Computed values

Calculations on substitutional Si on the P site (Si_{P}) (site 1 of 2) in Al5P2As2Sb in #160 (substitution level 1/8) with vdW-DF (remark: doubtful: the moment doesn't fit the electron count, so bands are partly filled on this k-mesh) yield a net spin moment of the cell of 0.555 μB and a largest spin moment on one atom of 0.089 μB.
Calculations on La substituting for Sr in SrSiO3 in Pm-3m (1 in 8) with r²SCAN (remark: doubtful) yield a net spin moment of the cell of 0.407 μB and a largest spin moment on one atom of 0.025 μB.
With rVV10, we obtain for a neutral Se monovacancy (V_{Se}) (site 2 of 5) in Hf4S2Se5Te in #6 (supercell size: 48 atoms) (remark: doubtful) a net spin moment of the cell of 0.455 μB and a largest spin moment on one atom of 0.042 μB.
Calculations on substitutional Se on the F site (Se_{F}) (next to 8 F and 4 La) in lanthanum fluoride in #165 (substitution level 1/18) with GGA-PBEsol yield a net spin moment of the cell of 1 μB and a largest spin moment on one atom of 0.556 μB.
With rMS-RPBEl, we obtain for Ra substituting for Rb in RbTlS in R3m (1 in 12) a net spin moment of the cell of 0.999 μB and a largest spin moment on one atom of 0.085 μB.
With SCAN+rVV10, we obtain for substitutional Cr on the Cd site (Cr_{Cd}) in CdAg2SiS4 in #31 (substitution level 1/4) a net spin moment of the cell of 4 μB and a largest spin moment on one atom of 3.661 μB.
Calculations on substitutional S on the O site (S_{O}) (5-fold site) in NbCrSr2O6 in #12 (substitution level 1/18) with LDA+U (remark: not the ground state) yield a net spin moment of the cell of 9 μB and a largest spin moment on one atom of 2.739 μB.
Calculations on La substituting for Sr in SrO2 in Cmcm (1 in 12) with WC yield a net spin moment of the cell of 1 μB and a largest spin moment on one atom of 0.348 μB.
Calculations on substitutional Al on the Si site (Al_{Si}) in copper metasilicate in #51 (8.33% Al doping) with rVV10 (remark: not the ground state) yield a net spin moment of the cell of 11 μB and a largest spin moment on one atom of 0.650 μB.
With r²SCAN, we obtain for substitutional Hf on the vanadium site (Hf_{V}) in kagome-staircase nickel orthovanadate (substitution level 1/4) a net spin moment of the cell of 11 μB and a largest spin moment on one atom of 1.633 μB.
With r²SCAN, we obtain for a neutral Ba monovacancy (V_{Ba}) in barium titanate in #6 (supercell size: 30 atoms) a net spin moment of the cell of 2 μB and a largest spin moment on one atom of 0.226 μB.
Calculations on a neutral O monovacancy (V_{O}) (next to 1 Hf and 2 Mn) in MnHfO4 in #13 (supercell size: 24 atoms) with SCAN+rVV10 (remark: not the ground state) yield a net spin moment of the cell of 14 μB and a largest spin moment on one atom of 3.547 μB.
With HSE06+D3(BJ), we obtain for substitutional Br on the S site (Br_{S}) (site 2 of 5) in Ti2Zr3S10 in #2 (substitution level 1/20) (remark: doubtful) a net spin moment of the cell of 0.500 μB and a largest spin moment on one atom of 0.218 μB.
Calculations on substitutional Cr on the Nb site (Cr_{Nb}) in niobium diarsenide in #12 (6.25% Cr doping) with AM05 (remark: doubtful: the moment doesn't fit the electron count, so bands are partly filled on this k-mesh) yield a net spin moment of the cell of 0.862 μB and a largest spin moment on one atom of 1.128 μB.
With r²SCAN, we obtain for substitutional Cr on the Zn site (Cr_{Zn}) in wurtzite zinc sulfide (5.56% Cr doping) a net spin moment of the cell of 4 μB and a largest spin moment on one atom of 3.470 μB.
With r²SCAN, we obtain for a neutral As monovacancy (V_{As}) (8-fold site) in Be4RbAs3 in #123 (supercell size: 64 atoms) a net spin moment of the cell of 1 μB and a largest spin moment on one atom of 0.040 μB.
Calculations on substitutional Zn on the Ti site (Zn_{Ti}) in tetragonal strontium titanate in #140 (substitution level 1/8) with r2SCAN+rVV10 yield a net spin moment of the cell of 2 μB and a largest spin moment on one atom of 0.188 μB.
With DFT-LDA, we obtain for substitutional P on the Se site (P_{Se}) (site 1 of 4) in In3Se2S in #156 (substitution level 1/12) (remark: doubtful) a net spin moment of the cell of 0.281 μB and a largest spin moment on one atom of 0.087 μB.
With SOGGA11, we obtain for substitutional Se on the I site (Se_{I}) in Ba4N2HI in #166 (substitution level 1/4) a net spin moment of the cell of 1.001 μB and a largest spin moment on one atom of 0.124 μB.
Calculations on a neutral N monovacancy (V_{N}) (site 2 of 8) in In2Zn3Ge3N8 in #6 (supercell size: 32 atoms) with r2SCAN+D3(BJ)-ATM (remark: doubtful) yield a net spin moment of the cell of 0.401 μB and a largest spin moment on one atom of 0.031 μB.
With DFT-LDA, we obtain for a neutral Se monovacancy (V_{Se}) in Zr2HfS4Se2 in #164 (supercell size: 63 atoms) (remark: doubtful: the moment doesn't fit the electron count, so bands are partly filled on this k-mesh) a net spin moment of the cell of 0.666 μB and a largest spin moment on one atom of 0.059 μB.
With r²SCAN, we obtain for substitutional N on the O site (N_{O}) in TaFeRa2O6 in #225 (substitution level 1/24) (remark: not the ground state) a net spin moment of the cell of 19 μB and a largest spin moment on one atom of 4.085 μB.
With r2SCAN+D3(BJ), we obtain for substitutional P on the O site (P_{O}) (site 3 of 3) in Te2O3F2 in #2 (substitution level 1/12) a net spin moment of the cell of 1 μB and a largest spin moment on one atom of 0.554 μB.
With optB86b-vdW, we obtain for a neutral Fr monovacancy (V_{Fr}) in FrSbO3 in #2 (supercell size: 30 atoms) a net spin moment of the cell of 1.002 μB and a largest spin moment on one atom of 0.453 μB.
Calculations on a neutral Cd monovacancy (V_{Cd}) (site 1 of 2) in BiAlCd2O6 in #146 (supercell size: 40 atoms) with r2SCAN+D3(BJ)-ATM yield a net spin moment of the cell of 2 μB and a largest spin moment on one atom of 0.182 μB.
Calculations on a neutral Nb monovacancy (V_{Nb}) in NbAl2KO6 in #15 (supercell size: 40 atoms) with RS-DDH yield a net spin moment of the cell of 5 μB and a largest spin moment on one atom of 0.914 μB.
Calculations on a neutral Si vacancy in Ge3SiC4 in P-6m2 (32-atom cell) with rVV10 (remark: doubtful) yield a net spin moment of the cell of 0.301 μB and a largest spin moment on one atom of 0.034 μB.
With r²SCAN, we obtain for a neutral O vacancy (next to 1 Ta and 2 V) in VTaO4 in P2/c (24-atom cell) a net spin moment of the cell of 8.024 μB and a largest spin moment on one atom of 1.657 μB.
With BEEF-vdW, we obtain for substitutional Ni on the Cu site (Ni_{Cu}) in CuBa2O2F in #166 (substitution level 1/7) a net spin moment of the cell of 0.999 μB and a largest spin moment on one atom of 0.801 μB.
With DFT-LDA, we obtain for substitutional Ru on the Ga site (Ru_{Ga}) in zinc-blende gallium nitride in #216 (substitution level 1/16) a net spin moment of the cell of 0.925 μB and a largest spin moment on one atom of 0.457 μB.
With r²SCAN, we obtain for a neutral Cr monovacancy (V_{Cr}) in CrKSeTe in #160 (supercell size: 28 atoms) (remark: doubtful: the moment doesn't fit the electron count, so bands are partly filled on this k-mesh) a net spin moment of the cell of 15.44 μB and a largest spin moment on one atom of 3.113 μB.
Calculations on a neutral Mn monovacancy (V_{Mn}) in Zn4MnZr in #216 (supercell size: 24 atoms) with r²SCAN (remark: doubtful) yield a net spin moment of the cell of 4.541 μB.